{"compound": "gas-phase reaction BiH2I → BiH + HI", "method": "transition-state theory on CCSD(T)//ωB97M-V", "remark": "not checked against measurements; the products need a change of spin", "log10[k∞(200 °C)/s⁻¹]": -1.5, "log10[k∞(300 °C)/s⁻¹]": 1.2, "log10[k∞(400 °C)/s⁻¹]": 3.1}
{"compound": "Si–O bond cleavage in Si(OSiH3)2(OH)-OSiH3 (a cluster model of SiO2) by H3PO4 in aqueous solution", "system": "3 additional explicit water molecules, 1 M etchant, associative mechanism", "method": "LC-ωPBE-D3(BJ)/SMD//B3LYP-D4", "remark": "this method missed its lab check; in ωB97M-V/SMD it lies below a neighboring minimum, so is no barrier from that side", "free energy of TS1 with respect to the isolated reactants at 25 °C (Si–O formation with 2 H transfers) [kJ/mol]": 66.8}
{"compound": "polar Pca2₁ phase of ZrO2 with 6.25 cat.% Lu and 6.25 cat.% Nb", "system": "fully relaxed (zero stress), one Zr28Lu2Nb2O64 SQS realization, single ferroelectric domain, Voigt axes 1 ∥ long lattice vector and 3 ∥ P counted from fluorite", "method": "r2SCAN+rVV10", "remark": "not checked against measurements", "elastic stiffness C44 [GPa]": 86, "elastic stiffness C55 [GPa]": 87, "elastic stiffness C66 [GPa]": 124}
{"compound": "alpha-germanium", "system": "Mn substitutional, overall spin moment 4 μB when the defect charge is -1, 5 μB when it is -2", "method": "DD-r2SCAN + one-dimensional multiphonon theory with HSE06 coupling", "remark": "from an extrapolated curve; other routes probably dominate; such values missed their lab check badly, and real capture can be far faster", "direct MPE hole capture cross section at room temperature (initial charge -2) [cm²]": 6.4e-24}